Calculated properties

r2SCAN+rVV10 run on Pca2₁ ZrO2 with 9.38% Ca on cation sites, compensated by vacancies on 4.69% of O sites, 0 GPa, one Zr29Ca3O61 quasirandom supercell, spatially uniform +P to −P switching, tetragonal pathway (remark: not checked against measurements; the polar phase is strongly distorted; the tetragonal structure is distorted; the reversed state isn't stable) finished: barrier to the t-phase = 0.3 meV per formula unit
HSE06 on r2SCAN+rVV10 geometries run on layer-doped Pca21 ZrO2 (Sr cation fraction 6.25%, adjacent cation planes parallel to the ab plane filled in succession, charge compensated by vacancies on 3.12% of the O sublattice), Zr30Sr2O62 cell at zero stress, coherent polarization reversal via the tetragonal structure (remark: not checked against measurements; the reversed state isn't stable) finished: barrier to the t-phase = 8.8 meV per formula unit
HSE06 on r2SCAN+rVV10 geometries run on polar orthorhombic (Pca21) ZrO2 with Nd on 12.5% of the cation sites and compensating vacancies on 3.12% of the O sites, stress-free, one quasi-random Zr28Nd4O62 cell, uniform polarization reversal through the tetragonal structure (remark: not checked against measurements; the polar phase is strongly distorted; the tetragonal structure is distorted; the reversed state isn't stable) finished: barrier to the t-phase = 7.0 meV per formula unit
HSE06 on r2SCAN+rVV10 geometries run on Pca2₁ HfO2 with 12.5% Nd on cation sites, compensated by vacancies on 3.12% of O sites, 0 GPa, one Hf28Nd4O62 quasirandom supercell, spatially uniform +P to −P switching, tetragonal pathway (remark: not checked against measurements; the polar phase is strongly distorted; the tetragonal structure is distorted; the reversed state isn't stable) finished: barrier to the t-phase = 19.7 meV per formula unit
r2SCAN+rVV10 run on Hf0.5Zr0.5O2 in the polar orthorhombic Pca2_1 structure with La replacing 6.25% and Sc replacing 6.25% of the cations, charge-balanced by vacancies on 3.12% of the O sites, 0 GPa, one Hf14Zr14La2Sc2O62 quasirandom supercell, spatially uniform +P to −P switching, tetragonal pathway (remark: not checked against measurements; the polar phase is strongly distorted; the tetragonal structure is distorted; the reversed state isn't stable) finished: barrier to the t-phase = 23.6 meV per formula unit
HSE06 on r2SCAN+rVV10 geometries run on Pca2₁ ZrO2 with 9.38% Zn on cation sites, compensated by vacancies on 4.69% of O sites, 0 GPa, one Zr29Zn3O61 quasirandom supercell, spatially uniform +P to −P switching, tetragonal pathway (remark: not checked against measurements; the reversed state isn't stable) finished: barrier to the t-phase = 36.7 meV per formula unit
r2SCAN+rVV10 run on polar orthorhombic (Pca21) ZrO2 with Ba on 3.12% of the cation sites and compensating vacancies on 1.56% of the O sites, (111) film at -2% biaxial strain, one quasi-random Zr31BaO63 cell, uniform polarization reversal through the tetragonal structure (remark: not checked against measurements; the tetragonal structure is distorted; the reversed state isn't stable) finished: barrier to the t-phase = 41.7 meV per formula unit
r2SCAN+rVV10 run on HfO2 in the polar orthorhombic Pca2_1 structure with Y replacing 12.5% and Ge replacing 6.25% of the cations, charge-balanced by vacancies on 3.12% of the O sites, 0 GPa, one Hf26Y4Ge2O62 quasirandom supercell, spatially uniform +P to −P switching, tetragonal pathway (remark: not checked against measurements; the tetragonal structure is distorted; the reversed state isn't stable) finished: barrier to the t-phase = 31.5 meV per formula unit